A C atom (bonded to 2 F, and to O of the surface) of intact adsorbed CF2 on hydroxylated MgO(111) (13.1 bridging OH/nm²) (coverage 1.09 per nm²) was studied in r²SCAN ΔSCF on r²SCAN+rVV10 geometries (remark: not checked against measurements; at best metastable, as a reacted form is lower), where its core-level C 1s binding-energy shift (relative to C bonded to 2 F in gaseous CF2) equals -6.69 eV, its initial-state part of the C 1s shift (relative to C bonded to 2 F in gaseous CF2) equals -4.08 eV and its final-state (screening) part of the C 1s shift (relative to C bonded to 2 F in gaseous CF2) equals -2.61 eV. A C atom (bonded to 3 H and C; 3.6 Å above the adsorbate-free surface's top heavy atom) of intact adsorbed AlEt3 on dried amorphous SiO2, with strained, exposed Si and 1.4 free OH per nm² (coverage 0.69 per nm²) was studied in r²SCAN ΔSCF on r²SCAN+rVV10 geometries (remark: not checked against measurements; one small patch, and a learned potential made the glass; the surface is metastable, as it has a lower form; at best metastable, as a reacted form is lower), where its core-level C 1s binding-energy shift (relative to C bonded to 3 H and C in gaseous AlEt3) equals -0.82 eV, its initial-state part of the C 1s shift (relative to C bonded to 3 H and C in gaseous AlEt3) equals -0.33 eV and its final-state (screening) part of the C 1s shift (relative to C bonded to 3 H and C in gaseous AlEt3) equals -0.49 eV. Within r²SCAN ΔSCF on r²SCAN+rVV10 geometries, a C atom (in C11H10Co2O5; bonded to O and Co; one of 4 alike) of the adsorbed product of the step CCTBA → CO* + C11H10Co2O5* (CCTBA dissociates at its Co-C bond) on bare monoclinic HfO2(-111) (coverage 0.76 per nm²) (remark: not checked against measurements; the product may have lower forms; less sure, as electrons probably drifted into a level that the hole pulls down) is found to have a core-level C 1s binding-energy shift (relative to C bonded to O and Co in gaseous CCTBA, a mean over 6 such atoms) of -0.63 eV and a final-state (screening) part of the C 1s shift (relative to C bonded to O and Co in gaseous CCTBA, a mean over 6 such atoms) of -1.01 eV. Within r²SCAN ΔSCF on HSE06 geometries, a C atom (bonded to 4 Si at 1.88 Å; 3.1 Å from the defect's centre; 3.7 Å into the 4H-SiC from the interface) at a C vacancy (charge 0; 6.9 Å into the 4H-SiC from the interface) in a stack of SiO2 on 4H-SiC(11-20) (remark: atoms' shifts narrowly missed their lab check; one small model of the interface) is found to have a core-level C 1s binding-energy shift (relative to the mean line inside the 4H-SiC without the defect) of -0.04 eV. A C atom (in C2H6Ga; bonded to 3 H and Ga; one of 2 alike) of the adsorbed product of the step O-H* + GaMe3 → O-GaMe2* + CH4 on Ge(100)-(2×1), with one OH and one H on each dimer, and every OH on the same side of the row (coverage 0.78 per nm²) was studied in HSE06 ΔSCF on r²SCAN+rVV10 geometries (remark: not checked against measurements; the product may have lower forms), where its core-level C 1s binding-energy shift (relative to C bonded to 3 H and Ga in gaseous GaMe3) equals -1.25 eV. Within r²SCAN ΔSCF on r²SCAN+rVV10 geometries, a C atom (bonded to 3 H and C; one of 8 alike) of intact adsorbed Ti(OiPr)4 on bare alpha-Al2O3 (0001) (coverage 0.73 per nm²) (remark: not checked against measurements) is found to have a core-level C 1s binding-energy shift (relative to C bonded to 3 H and C in gaseous Ti(OiPr)4) of -0.20 eV and an initial-state part of the C 1s shift (relative to C bonded to 3 H and C in gaseous Ti(OiPr)4) of 0.60 eV. Within r²SCAN ΔSCF on r²SCAN+rVV10 geometries, a C atom (bonded to H and 2 C; one of 3 alike) of intact adsorbed pyridine on hydroxylated hexagonal La2O3(0001) surface at a coverage of 10.0 OH nm⁻² (coverage 0.83 per nm²) (remark: not checked against measurements; one of several forms of this termination; the surface is metastable, as it has a lower form; a little less sure, as it converged slowly) is found to have a core-level C 1s binding-energy shift (relative to C bonded to H and 2 C in gaseous pyridine, a mean over 3 such atoms) of -0.98 eV and a final-state (screening) part of the C 1s shift (relative to C bonded to H and 2 C in gaseous pyridine, a mean over 3 such atoms) of -1.11 eV. Within RPBE ΔSCF on r²SCAN+rVV10 geometries, a C atom (in a molecule with no bond to the surface; bonded to 2 H, N and C; one of 2 alike) of intact adsorbed trimethyl(pyrrolidino)silane on Ru(0001), with a full layer of H in fcc hollows (coverage 0.99 per nm²) (remark: not checked against measurements; the hole is probably overscreened in this small cell) is found to have a core-level C 1s binding-energy shift (relative to C bonded to 2 H, N and C in gaseous SiMe3(NC4H8), after adding the adsorbate-free surface's work function) of -1.08 eV. Within RPBE ΔSCF on r²SCAN+rVV10 geometries, a C atom (in CO; bonded to O, and to 3 Al of the surface) of the adsorbed product of the step Co(C5H5)(CO)* → Co(C5H5)* + CO* (earlier: CoCp(CO)2 dissociates at its bond to CO) on bare Al(111) slab (coverage 0.91 per nm²) (remark: not checked against measurements; the product may have lower forms) is found to have a core-level C 1s binding-energy shift (relative to C bonded to O and Co in gaseous CoCp(CO)2, after adding the adsorbate-free surface's work function) of -4.11 eV. A C atom (bonded to 3 H and N; C-N 1.50 Å) of intact adsorbed HNMe2 on F/AlN(0001) at θ = 0.75 F per surface Al (coverage 1.00 per nm²) was studied in HSE06 ΔSCF on r²SCAN+rVV10 geometries (remark: not checked against measurements; the slab has an unscreened polarization field; a bond of the surface opens), where its core-level C 1s binding-energy shift (relative to C bonded to 3 H and N in gaseous HNMe2) equals -0.33 eV. Within r²SCAN ΔSCF on r²SCAN+rVV10 geometries, a C atom (bonded to 3 H and Al; one of 2 alike) of intact adsorbed AlMe2(OiPr) on (2×1)-reconstructed Si(100) surface with one Si–NH2 and one Si–H per dimer, all Si–NH2 on the same side of the row (coverage 0.85 per nm²) (remark: not checked against measurements) is found to have a core-level C 1s binding-energy shift (relative to C bonded to 3 H and Al in gaseous AlMe2(OiPr)) of -2.23 eV, an initial-state part of the C 1s shift (relative to C bonded to 3 H and Al in gaseous AlMe2(OiPr)) of -1.12 eV and a final-state (screening) part of the C 1s shift (relative to C bonded to 3 H and Al in gaseous AlMe2(OiPr)) of -1.11 eV. A C atom (in C4H9S; bonded to 3 H and C) of reacted BuSH (split into C4H9S (on Zr) and H (on O)) on bare monoclinic ZrO2(-111) (coverage 0.75 per nm²) was studied in HSE06 ΔSCF on r²SCAN+rVV10 geometries (remark: not checked against measurements; other products may be lower), where its core-level C 1s binding-energy shift (relative to C bonded to 3 H and C in gaseous BuSH) equals -0.75 eV.